Simulation summary

Within optB88-vdW//r2SCAN+rVV10, ethanol adsorbed on Cu(111) (clean surface) (0.88 nm² of surface per supercell) (remark: not checked against measurements) is found to have an adsorption energy for molecular (undissociated) adsorption, negative if favorable of -0.53 eV. Within LAK on r2SCAN geometries, a Ga atom (bonded to 5 O at 1.84 to 2.14 Å) in amorphous 4:2:3 indium-gallium-zinc oxide (pristine, quenched model 1) (remark: such values missed their lab check; a learned potential made the glass; the sign means little, as η is near 1) is found to have a ⁷¹Ga quadrupole coupling C_Q (eQV_zz/h) of -15.5 MHz. Within rev-vdW-DF2, CH2 adsorbed on Si/Ti-terminated Ti5Si3(0001) (remark: the program warned about an electronic state) is found to have a net Bader charge of the adsorbate of -0.95 e, a work-function difference between the surface with and without the adsorbate, one adsorbate per 1.44 nm² of -0.14 eV and a maximum harmonic vibrational wavenumber of the adsorbate of 2809 cm⁻¹. Within LAK on r2SCAN geometries, an O atom (bonded to 2 In and 1 Zn; 3.52 Å from the defect) at an O vacancy holding one H (charge -1; as H on metal; the missing O was bonded to 3 In and 1 Zn; nearest metals Zn at 1.5 Å, Zn at 1.7 Å, Zn at 1.8 Å, Zn at 2.4 Å and Zn at 3.2 Å) in InGaZnO4 (amorphous) (remark: such values missed their lab check; a learned potential made the glass; metals trap two of the electrons, and in HSE06 such forms are almost never as stable as charge +1; includes a lasting rearrangement of the glass) is found to have a ¹⁷O quadrupolar coupling constant C_Q of 4.39 MHz. Within rev-vdW-DF2, an ordered monolayer of the thiol C4H10S (R-SH → RS* + ½ H2, R = butyl) on bare Mo(110) (3.58 molecules per nm², 1 per cell) is found to have a number of gauche defects in the tails of 0 per cell, a ⟨N_bonds⟩ (molecule–surface) of 3 per molecule and an average S–Mo bond length (molecule–surface) of 2.47 angstrom. The reaction Ti-O + H2 → Ti-H + H-O of one molecule with one Ti-O bond in amorphous phase of TiO2 (breaking one 1.83 Å bond, chosen for its low saddle-point energy, between an attacked Ti with 6 O ligands and a leaving O linking 2 Ti at an angle of 146°) was studied in r2SCAN on r2SCAN+rVV10 geometries (remark: not checked against measurements; a learned potential made the glass; the search is unsure in glasses with a metal), where its energy of the pre-reaction complex relative to the gas-phase molecule and the bare glass equals 0.44 eV. Within rev-vdW-DF2, scission of surface-bound Al(C2H5)3 into surface-bound Al(C2H5)2 and C2H5 on the Al/Rh termination of RhAl(110) (remark: this method puts whole depositions too far uphill) is found to have a ΔrE for separately adsorbed species of -0.13 eV. Chromium at an interstitial site (Cr_i) in ordered GeSe0.75S0.25 (P-1) (ordered phase of the alloy) was studied in HSE06 hybrid DFT (remark: a lower state may be missing; a further charge may be stable; this method missed its lab check), where its maximum stable charge state equals 2 e and its lowest value of q among the stable charge states equals 0.00 e. Within GGA-PBEsol, BaRhIn2 (Cmcm) (r2SCAN structure, axes a < c < b) is found to have a ballistic conductance per unit area across the (111) plane of 0.420 ×10¹⁵ S/m². Within r2SCAN meta-GGA, monoclinic (P21/c) ZrO2 with Sc on 6.25% of the cation sites, compensating vacancies on 1.56% of the O sites and uncompensated vacancies on 3.12% of the O sites (stress-free, one quasi-random Zr30Sc2O61 cell) (remark: not checked against measurements) is found to have a computed bandgap (counting any defect levels) of 0.9 eV. Within rev-vdW-DF2//r2SCAN+rVV10, Ti(OEt)4 adsorbed on hydroxylated α-Al2O3(0001), with 15.3 bridging OH per nm² (0.73 intact molecules per nm²) (remark: not checked against measurements; counts from the monomer, though the vapour can be largely dimers) is found to have an adsorption energy, negative when adsorption is favourable of -1.38 eV. the gas-phase dissociation TaCl2(NH2)⁻ → TaCl(NH2) + Cl⁻ was studied in ωB97M-V//ωB97X-D3(BJ) (remark: not checked against measurements; a ground state's spin is unsure; spin-contaminated), where its energy of dissociation at 0 K equals 2.13 eV.